Calculated properties

crystal & space group & case & method & result \\
\hline
tetragonal intermetallic NiPdPt$_2$ & P4/mmm & - & r2SCAN meta-GGA & largest atomic moment 1.11 μB; magnetisation 0.43 T; size of the spin polarisation at Fermi level 44 %; lead of parallel spins over the best other order 30 meV per magnetic atom \\
β-zinc tetraborate & - & - & DD-r²SCANH with spin-orbit coupling & theoretical band gap 9.64 eV \\
orthorhombic intermetallic ZrMnFe (001) & Imma & - & r2SCAN meta-GGA & work function 3.64 eV \\
monoclinic rubidium scandium hafnium sulfide (RbSc$_{13}$Hf$_6$S$_{32}$) & P2/m & - & r²SCAN+rVV10 & formation energy -2.05 eV/atom \\
monoclinic Ge2 K2 O7 Si1 & P2$_1$ & - & r2SCAN meta-GGA & bulk modulus 63 GPa \\
tetragonal intermetallic Pd$_2$AuAl & P4/mmm & - & r2SCAN meta-GGA & density 11.99 g/cm³; energy above competing phases -6 meV/atom; cohesive energy 4.44 eV/atom; states at Fermi level 0.30 per eV per atom \\
monoclinic Ba1 N9 P1 Si5 & Cm & Cl at an interstitial site (Cl$_\text{i}$) & r²SCAN, against HSE06's band edges & defect's donor level, below the conduction-band bottom 2.81 eV; defect's acceptor level, above the valence-band top 2.44 eV; defect's deepest level, from the nearer band edge 2.44 eV \\
orthorhombic tantalum nickel bismuth selenide (TaNi$_5$BiSe) & Cmmm & - & r²SCAN+rVV10 & volume 15.7 Å³/atom \\
K4Ba8SbAs3O4 & Pm & - & HSE06 hybrid DFT & theoretical band gap with spin-orbit coupling 1.07 eV \\
tetragonal intermetallic Ni$_4$Cu$_4$Al & I4/mmm & - & r2SCAN meta-GGA & bulk modulus 188 GPa \\
Mg7Be7Al3Si16P31 & P1 & - & LAK & density 2.33 g/cm³; energy above competing phases 124 meV/atom; states at Fermi level 0.04 per eV per atom \\
monoclinic nickel cobalt manganese oxide (Ni$_8$Co$_3$Mn$_3$O$_{16}$) & C2/m & - & r²SCAN+U & formation energy -1.43 eV/atom \\
trigonal lithium niobium oxide (Li$_2$Nb$_3$O$_6$) & P-31m & - & r2SCAN meta-GGA & bulk modulus 116 GPa \\
Ca4Mg5Rh2O4 & I4/mmm & - & r²SCAN+rVV10 & shear modulus 59 GPa; Young's modulus 145 GPa \\
T2-phase Ta$_5$GeB$_2$ & - & - & r2SCAN meta-GGA & shear modulus 168 GPa; Young's modulus 412 GPa \\
tetragonal Bi4 Cu8 O4 S7 & I-4m2 & - & r²SCAN+rVV10 & magnetic moment 0.00 μB/atom \\